First-principles data

CrTi2 [I4/mmm], (101)-oriented surface, d_slab = 11.6 Å; DFT (PBEsol); work function: 3.50 eV
GaRuMg, film, in (100) orientation,, thickness ≈ 10 Å, indices referred to the ordered cell, In substituted for the outermost Ga; hybrid DFT (HSE06); computed band gap: 0.00 eV
YSeO3F [P2_1/m], (010)-oriented surface, d_slab = 7.0 Å; HISS; electron affinity: 1.54 eV
Ir9Ta2Zr [P4/mmm], neutral Ta vacancy, 24-atom host supercell, chemical potentials taken from the elemental phases; AM05 (remark: doubtful: it includes the strain energy of another functional's geometry); formation energy: 6.09 eV
BiIn2Ni2 [P3m1]; hybrid DFT (HSE06); density of states within about 0.4 eV of the Fermi level: 0.377 states/eV per atom
CuPd6Fe2 [Fmmm], (010)-oriented surface, d_slab = 10.9 Å; DFT (r2SCAN); surface energy: 1.50 J/m2
YPtGa4 [Cmcm], (110) surface, 4.1 Å film; hybrid DFT (HSE06) (remark: doubtful); density of states within about 0.2 eV of the Fermi level: 0.372 states/eV per atom
FeCo4 [I4/m], (110) surface, 4.4 Å film; DFT (r2SCAN); density of states within about 0.2 eV of the Fermi level: 0.781 states/eV per atom; spin polarisation near the Fermi level: -54.60 %; largest spin moment on one atom: 2.872 μB